First-principles data

21R-SiC, (0001) biaxial strain, ε_∥ = +3.6%, ε_⊥ = 0; LDA; computed smallest direct gap: 2.873 eV; vs experimental value: unstrained SiC (cubic, F-43m): smallest direct gap 6.0 eV (300 K)
HfZr3Se8 (P-4m2, tetragonal); HSE06@PBE (remark: doubtful: the step to a band edge, which was taken from another method's bands, may not hold here); computed smallest direct gap: 1.225 eV
ScAlN2 (P4/mmm, tetragonal), (110)-plane biaxial strain: +1%; GW (G₀W₀@PBE); computed smallest direct gap: 1.717 eV
Sr2PbHf3O9 (P4/mmm, tetragonal), under 4 GPa pressure; PBE; computed smallest direct gap: 3.253 eV
Sr2ZrSnO6 (I4/m, tetragonal); rVV10; computed smallest direct gap: 4.164 eV
Mg2CdZnO4 (P4/mmm), -2% uniaxial strain along [110]; HSE06@PBE; computed smallest direct gap: 3.583 eV
In2GaAlN4 (I-4), -1.5% biaxial strain in the (001) plane; PBE0@PBE; computed smallest direct gap: 2.732 eV
Ti2Si3C5 (P3m1, trigonal), under 10 GPa pressure; r2SCAN; computed smallest direct gap: 1.395 eV
RbNbN2 (R-3m, rhombohedral); PBE0@PBE; computed smallest direct gap: 3.127 eV
Cd5HgS2Se4 (P3m1, trigonal); HSE06@PBE; computed smallest direct gap: 1.044 eV
BiVC2 (R3m, rhombohedral); PBE0; computed smallest direct gap: 1.651 eV
SiC7 (P-43m, cubic); GW (G₀W₀@PBE); computed smallest direct gap: 3.997 eV